DFT results

## titanium gallium nitride Ti3GaN (space group No. 127), (101) slab, 13.5 Å thick layer
r²SCAN+SOC results
DOS near EF (about ±0.2 eV): 0.826 states/eV per atom

## Ba-Pt-Ni compound Ba2PtNi (space group No. 160), (11-20) slab, 8.6 Å thick layer
optPBE-vdW results
total magnetic moment per atom: 0.02 Bohr magnetons per atom

## yttrium gallium oxide Y4Ga2O (space group No. 139), (100) slab, 11.2 Å thick layer
DFT (LDA) results
work function Φ: 3.19 eV

## MgLa3Ce3Sn (space group P-4m2)
PET-OMat-S (machine-learned potential) results
bulk modulus B0: 33 GPa

## RuAsP (space group No. 10), neutral antisite arsenic on the ruthenium sublattice (As_Ru) (next to 2 As and 4 P), 24-atom supercell
DFT-PBEsol results
computed occupied-unoccupied gap: 0.000 eV

## La-In-Ga compound La2InGa (space group No. 225), (110) slab, 16.2 Å thick layer
DFT-PBEsol results
work function Φ: 2.94 eV

## Ca-Cu-Ga compound Ca2Cu2Ga, thin (100)-oriented layer, thickness ≈ 8 Å, Cd substituted for the outermost Ca
DFT-PBEsol results
average distance from each atom to its closest neighbor: 2.619 Å
thickness between the outermost atoms: 6.346 Å
nearest-neighbor distance between a substituted site and the rest of the film: 2.764 Å

## ZrWMo2S8 (space group P3m1)
rVV10 results
DOS near EF (about ±0.4 eV): 0.155 states/eV per atom

## Au-Ag-Ga compound Au2Ag7Ga2 (space group No. 12)
PET-OMAD-S (machine-learned potential) results
ΔHf: -0.03 eV atom⁻¹

## Ni-Zn-Al compound Ni2ZnAl2 (space group No. 127), neutral antisite aluminum on the nickel sublattice (Al_Ni), 30-atom supercell
DFT-HSE06 results
DOS near EF (about ±0.4 eV): 0.186 states/eV per atom

## MgCdRh8Zn4Ge2 (space group No. 139)
DFT-r2SCAN results
mass per unit volume: 10.23 g/cm³
average distance from each atom to its closest neighbor: 2.589 Å
lattice parameter a: 6.024 Å
cell parameter along the c axis: 12.23 Å
mean nearest-neighbour (NN) distance of magnesium for a coordination number of 8: 2.662 Å
mean nearest-neighbour (NN) distance of cadmium for a coordination number of 8: 2.692 Å

## Fe-Co-Al compound FeCo3Al4 (space group No. 123), palladium atom occupying a cobalt lattice site (Pd_Co) (site 2 of 2), site fraction 1/12
mBEEF results
remark: doubtful: it includes the strain energy of another functional's geometry
ΔE_sub: -0.63 eV